Computed values

barium acetylide (BaC₂) (R-3m), nonmagnetic calculation; HSE06; calculated least direct gap: 4.62 eV; density: 3.76 g/cm³; vs experimental value: BaC2 (tetragonal, I4/mmm): density 3.895 g/cm³ (X-ray)